First-principles data

With DFT (r2SCAN), we obtain for ordered Mg0.8Zn0.2S [R-3m] a crystal density of 3.093 g cm⁻³, an average nearest-neighbor distance of 2.582 angstrom, a unit-cell parameter a of 3.661 angstrom, a lattice constant c of 44.79 angstrom and an average distance from the S site to its 6 nearest neighbors of 2.588 angstrom.
Calculations on ordered W0.375Mo0.625 [Im-3m] with DFT (r2SCAN) yield a crystal density of 13.54 g cm⁻³, an average nearest-neighbor distance of 2.738 angstrom, a unit-cell parameter a of 6.324 angstrom and an average distance from the W site to its 8 nearest neighbors of 2.738 angstrom.